DFT results

PtPdTe4 (space group C2/m), (110) surface, 7.9 Å film | DFT-HSE06 (remark: doubtful: it includes the strain energy of another functional's geometry) | surface energy σ 0.60 J m-2
Sr2AlBiO6(100) surface (space group #87), 11.1 Å thick layer | r2SCAN+rVV10 | surface energy σ 1.50 J m-2
Rb2KCu3P2 (space group #166) | PET-OMAD-S (machine-learned potential) | V/N 24.4 A^3/atom
SrY2Te4(110) surface (space group #63), 8.3 Å thick layer | DFT-HSE06 | calculated energy gap 2.39 eV
InMnF3(100) surface (space group #40), 4.1 Å thick layer | BEEF-vdW (remark: not the ground state) | electron affinity χ 3.10 eV
VIrRh2 (space group #123), neutral vanadium vacancy (Vac_V), 32-atom supercell | DFT-r2SCAN | density of states within about 0.4 eV of the Fermi energy 0.757 states/eV per atom
MnP-type iridium monosilicide(010) surface, 4.9 Å thick layer | DFT-HSE06 | calculated energy gap 0.00 eV
Hf4ZrSe10 (space group #12) | MS2 (remark: doubtful: it includes the strain energy of another functional's geometry) | E_form -1.38 eV per atom
hexagonal tungsten mononitride (space group #187), lanthanum on the tungsten site (La_W), 1 of 18 replaced | vdW-DF2 (remark: doubtful: it includes the strain energy of another functional's geometry) | substitutional energy -3.32 eV
Cd3Hg2S2Te3(010) surface (space group #8), 6.6 Å thick layer | MS1 (remark: doubtful: it includes the strain energy of another functional's geometry) | surface energy σ 0.21 J m-2
RhPtCu2 (space group Cm), Au substituting for Pt, 1 in 9 | DFT-PBEsol | density of states within about 0.4 eV of the Fermi energy 0.966 states/eV per atom
ZrO2 (space group Pca21) | rVV10 | calculated maximum gap around the Fermi energy 3.885 eV | calculated E_gap (HOMO-LUMO) 3.885 eV [lab value: ZrO2 (phase not stated): band gap = 5.7 eV (approximate)]
ScPtAgIn (space group F-43m), (110) surface, 4.7 Å film | r2SCAN+SOC | density of states within about 0.2 eV of the Fermi energy 0.667 states/eV per atom
Ba2NiP (space group #160), lanthanum on the barium site (La_Ba) (site 2 of 2), 1 of 14 replaced | vdW-DF-cx | density of states within about 0.4 eV of the Fermi energy 0.620 states/eV per atom
GeC (space group P-6m2) | DFT-HSE06 | calculated E_g^dir 2.338 eV
TaCo2Al (space group #225), iridium on the cobalt site (Ir_Co), 1 of 16 replaced | DFT-PBEsol | density of states within about 0.4 eV of the Fermi energy 0.596 states/eV per atom | spin polarization near the Fermi level -11.89 % | total spin magnetic moment of the cell 14.62 μB | highest spin magnetic moment among all atomic sites 1.039 μB
V3PdCu (space group I4mm) | PBEsol+DMFT | largest paramagnetic-state d-shell local moment at long times 0.326 μB | maximum instantaneous local moment of a d shell 1.960 μB | quasiparticle mass enhancement factor m*/m_b 1.278
SrCaNb2O6(100) surface (space group #121), 11.2 Å thick layer | DFT-PBEsol | surface energy σ 1.31 J m-2
ThPt2(100) surface (space group #139), 4.1 Å thick layer | DFT-PBEsol (remark: doubtful) | density of states within about 0.2 eV of the Fermi energy 0.435 states/eV per atom
Mg2Zn4Se3Te3 (space group #8), neutral selenium vacancy (V_Se) (site 2 of 3), 36-atom supercell, referenced to the pure elements | PET-MAD-S 1.6 (machine-learned potential) | defect formation energy 4.06 eV
Ti2PtAl3 (space group #194), neutral titanium-on-aluminum antisite defect (Ti_Al), 36-atom supercell | DFT-r2SCAN | density of states within about 0.4 eV of the Fermi energy 0.569 states/eV per atom | spin polarization near the Fermi level -13.47 % | highest spin magnetic moment among all atomic sites 1.027 μB
NbIr2Cu (space group I4/mmm), (100) surface, 3.9 Å film | vdW-DF3-opt1 | density of states within about 0.2 eV of the Fermi energy 1.006 states/eV per atom
Ta3Nb2Fe (space group #65), neutral tantalum vacancy (V_Ta) (next to 2 Fe, 6 Nb and 6 Ta), 24-atom supercell | DFT-r2SCAN | density of states within about 0.4 eV of the Fermi energy 1.079 states/eV per atom | spin polarization near the Fermi level 3.55 % | total spin magnetic moment of the cell 3.313 μB | highest spin magnetic moment among all atomic sites 2.291 μB
InGa4As5(100) surface (space group #119), 4.1 Å thick layer | DFT-r2SCAN | surface energy σ 0.54 J m-2
Ru2ZnAl3 (space group #123), silver on the zinc site (Ag_Zn), 1 of 4 replaced | rMS-RPBEl (remark: doubtful: it includes the strain energy of another functional's geometry) | substitutional energy 0.06 eV
Co3Pd (space group #123), neutral boron interstitial (B_i), 32-atom supercell | r2SCAN+rVV10 | density of states within about 0.4 eV of the Fermi energy 0.844 states/eV per atom | spin polarization near the Fermi level -68.27 % | highest spin magnetic moment among all atomic sites 2.080 μB
LiCdTi2Al2Ga2 (space group #42) | DFT-PBEsol | density of states within about 0.4 eV of the Fermi energy 0.384 states/eV per atom | ΔH_mix relative to CdTiAlGa (Pmm2) and LiTiAlGa (Pmm2) 1.044 meV atom⁻¹
ZnGa2Se4 (zinc selenogallate) (space group #227) | DFT-PBEsol | Voigt–Reuss–Hill shear modulus 27.14 GPa | VRH-averaged elastic modulus E 72.16 GPa | second-order elastic constant C11 86.47 GPa | second-order elastic constant C12 62.56 GPa | second-order elastic constant C44 46.53 GPa | ν_H 0.330
Co4NiCu (space group #174), zinc on the copper site (Zn_Cu), 1 of 6 replaced | DFT-r2SCAN (remark: doubtful) | total spin magnetic moment of the cell 47.71 μB
La5GeSe4 (space group #87), neutral hydrogen interstitial (H_i), 30-atom supercell | DFT-r2SCAN | maximum change in position of a host atom 0.167 Å
Fe2Ni3Al3 (space group #38) | DFT-PBEsol (remark: doubtful: the cell and its end members may not have kept one structure) | ΔH_mix relative to Fe5Al3 (Cmmm) and Ni5Al3 (Cmmm) 7.094 meV atom⁻¹
LaAu2Zn2(100) surface (space group #139), 8.2 Å thick layer | r2SCAN+SOC (remark: doubtful: it includes the strain energy of another functional's geometry) | surface energy σ 1.13 J m-2